DFT results

NbMo3 (P4/mmm, No. 123) by DFT (r2SCAN) => K_0 248 GPa
MgO, P = 4.5 GPa by DFT (PBE) => K_0 171 GPa [expt.: MgO (periclase, Fm-3m) at ambient pressure: bulk modulus 162 GPa (298 K)]
Ga3BAs4 (P-43m, No. 215) by DFT (PBEsol) => K_0 81 GPa
HfAl3B8 (P6/mmm) by PET-OMAD-S (machine-learned potential) => K_0 192 GPa
B2 SrCd by MACE-MPA-0 (machine-learned potential) => K_0 24 GPa
wurtzite SiC, under biaxial strain of +3% in the (0001) plane by DFT (PBEsol) => K_0 178 GPa [expt.: unstrained SiC (β (cubic), F-43m): bulk modulus 210 GPa]
fcc Pb, P = 1 GPa by DFT (PBEsol) => K_0 52 GPa [expt.: Pb (fcc, Fm-3m) at ambient pressure: bulk modulus 46 GPa (298 K)]
MoAl2 (P6/mmm, No. 191) by PET-OMat-S (machine-learned potential) => K_0 148 GPa